Al₃BN₄ (Pmn2₁) by r2SCAN => volume 9.2 Å³ per atom
Nb3O (R-3c) by r2SCANh => density 8.28 g/cm³, energy above competing phases 140 meV/atom